Within harmonic transition-state theory on RPBE//rev-vdW-DF2, the reaction CCCHCHCC* → CCCHCCC* + H* on Mo(321) is found to have a log10 of the forward rate constant in s⁻¹ (200 °C) of 1.3, a log10 of the forward rate constant in s⁻¹ (300 °C) of 3.4, a log10 of the forward rate constant in s⁻¹ (400 °C) of 4.8 and a log10 of the backward rate constant in s⁻¹ (300 °C, per site at unit coverages) of 4.3.

Within LAK on r2SCAN geometries, a Ga atom (neighbours O at 1.76, 1.79 and 1.81 Å; nearest metal Zn at 3.10 Å; 2.25 Å from the defect) at an O vacancy (charge +2; the missing O was bonded to 1 In and 2 Ga; nearest metals Ga at 2.2 Å, In at 2.5 Å, Ga at 2.7 Å, Ga at 3.2 Å and In at 3.7 Å) in InGaZnO4 (amorphous, quench rate = 3 K/ps) (remark: such values missed their lab check; a learned potential made the glass; includes a lasting rearrangement of the glass) is found to have a quadrupole coupling C_Q of ⁷¹Ga of 63.3 MHz and a field-gradient asymmetry η of 0.36.